Calculated properties

crystal, symmetry, case, theory, formation enthalpy [eV per atom]
Zr-Nb-Al compound ZrNbAl, No. 194, -, DFT-r2SCAN, -0.35
LaNb3Ga2B4, P-6m2, -, DFT-r2SCAN, -0.58
Cu2RhTi2Ge2Si2, No. 129, -, DFT-r2SCAN, -0.47
W-Rh-Zn compound W2RhZn, No. 99, -, DFT-r2SCAN, -0.18
RhMn2H4Br, No. 115, -, r2SCAN+rVV10, -0.18
Y2O2Te, No. 194, -, r2SCAN+rVV10, -3.22
tungsten germanide W7Ge3, No. 123, treated as non-magnetic, DFT-r2SCAN, 0.08
NaPbTe, P-3m1, -, optB86b-vdW, -0.35